{"compound": "yttrium magnesium chromium oxide (Y4MgCr3O12)", "space_group": "P-1, no. 2", "method": "DFT-HSE06", "calculated band gap [eV]": 1.67}